When HfNbCN [P-6m2] is calculated with PET-MAD-S 1.6 (machine-learned potential), the lowest optical phonon at the zone centre (negative if imaginary) is 171.0 cm⁻¹.

We ran GGA-PBEsol on Ir₅B₄ [#194] (under biaxial strain of +1% in the (0001) plane) and found that its volume is 11.1 Å³/atom.

We ran LAK on Al₄In₂N₃Sb₃ [#156] (external pressure of 2 GPa) and found that its density of states within about 0.4 eV of the Fermi level is 0.243 states/eV per atom.

We ran GGA-PBEsol on Ba3Ti2SnO9 [Pmm2] (+3% uniaxial strain along [010]) and found that its longest distance from Sn to its first shell of neighbours is 2.166 Å and its mean transverse strain is -0.846 %.

When AlIn₂Sc₃N₆ [#8] is calculated with GGA-PBEsol, the volume is 11.2 Å³/atom.

We ran GGA-PBE on SnGe3O4 [Pm] and found that its hole mass (harmonic mean over directions) is 0.577 m_e.

We ran GGA-PBEsol on W₃Ti₃C₅ [#8] (under biaxial strain of +2.4% in the (001) plane) and found that its longest distance from C to its first shell of neighbours is 2.225 Å and its strain normal to the (001) plane is -1.450 %.

We ran MACE-MPA-0 (machine-learned potential) on MnRu4 [R-3m] and found that its lowest optical phonon at the zone centre (negative if imaginary) is 81.73 cm⁻¹.